Simulation summary

At the GGA-PBEsol level, NaLiCuF6 (P312) (remark: without LO-TO splitting) shows a highest-frequency Γ mode without LO–TO splitting of 559 cm⁻¹.
At the r²SCAN level, Au-site Cr (Cr$_{Au}$) in L12 AuCu$_{3}$ (1 of 8 replaced) shows an electronic density of states near the Fermi level (within about 0.4 eV) of 0.284 states/eV per atom, a spin polarization near the Fermi level of -1.26 % and a largest atomic spin magnetic moment of 3.544 μ_B.
At the GGA-PBEsol level, a neutral Ta vacancy (next to 3 Al, 12 Cr and 1 Ta) in HfTa2Cr8Al (P3m1) (36-atom cell, from the pure elements) shows an energy of formation of 5.33 eV.
According to GGA-PBEsol, a neutral Ge-on-Pd antisite (Ge$_{Pd}$) in HfPdGe (P6$_{3}$mc, no. 186) (36-atom supercell) has an electronic density of states near the Fermi level (within about 0.4 eV) of 0.337 states/eV per atom.